gaseous Ru(dmbd)(CO)3, name: tricarbonyl(2,3-dimethylbutadiene)ruthenium by ωB97M-V//ωB97X-D3(BJ) → Ru 4d share of the extra electron's orbital in the rearranged anion 38 %, C 2p share of the extra electron's orbital in the rearranged anion 30 %, C 2s share of the extra electron's orbital in the rearranged anion 12 %, O 2p share of the extra electron's orbital in the rearranged anion 9 %, share of the extra electron's orbital in the rearranged anion that lies outside the free atoms' occupied shells 8 %, root-mean-square radius of the extra electron's orbital in the rearranged anion 2.0 Å